Simulation summary

LAK + Landauer transport run on O interstitial at the asymmetric 77° (9 -5 -4 -3)/(-3 8 -5 -7) grain boundary in hcp Ru, site no. 2 of 116 in order of increasing energy from a machine-learning potential, 1.09 solutes per nm² (remark: the same calculation in r2SCAN missed its lab check on pure metals' clean boundaries) finished: specific resistance added to the clean boundary's = 0.055 fΩ m², specific resistance = 0.768 fΩ m², mean electron reflection probability (incident from the (9 -5 -4 -3) grain) = 53.3 %, mean electron reflection probability (incident from the (-3 8 -5 -7) grain) = 56.8 %, Landauer conductance per area = 0.7168 ×10¹⁵ S/m²
r2SCAN + Landauer transport run on Ru-substituted Σ27 (1 -4 1)/(-11 -4 5) asymmetric boundary (Al site, θ = 35.4°) of CsCl-type RuAl, lowest-energy configuration found, 1.77 antisites/nm² (remark: this method missed its lab check on pure metals' clean boundaries; includes any change in the boundary's own structure; without spin, though a magnetic state lies lower) finished: specific resistance added to the clean boundary's = 0.22 fΩ m²
r2SCAN + Landauer transport run on oxygen interstitial in the asymmetric 61.9° (1 -5 5)/(-7 -1 1) coincidence boundary (Σ17) of bcc molybdenum, site no. 38 of 60 in order of increasing energy from a machine-learning potential, 0.71 solutes per nm² (remark: this method missed its lab check on pure metals' clean boundaries; may depend on the cell's size) finished: specific resistance added to the clean boundary's = 0.039 fΩ m², specific resistance = 0.991 fΩ m², mean electron reflection probability (incident from the (1 -5 5) grain) = 53.1 %, mean electron reflection probability (incident from the (-7 -1 1) grain) = 55.7 %, Landauer conductance per area = 0.5485 ×10¹⁵ S/m²
PBEsol + Landauer transport run on Sc at the Σ = 9 (221)[1-10] symmetric tilt grain boundary in fcc Cu, substitutional (Cu replaced), solute loading 1.3 atoms per nm² (remark: the same calculation in r2SCAN missed its lab check on pure metals' clean boundaries; may not be converged) finished: specific resistance added to the clean boundary's = 0.067 fΩ m², specific resistance = 0.314 fΩ m², mean electron reflection probability = 26.4 %, Landauer conductance per area = 0.8396 ×10¹⁵ S/m²